{"compound": "sodium barium niobium oxide NaBa3NbO6", "space_group": "R-3c, No. 167", "method": "r2SCANh", "calculated E_gap [eV]": 4.45}
{"compound": "LiAlSiS4", "space_group": "Pc", "method": "DD-r2SCANH", "calculated E_gap [eV]": 5.40}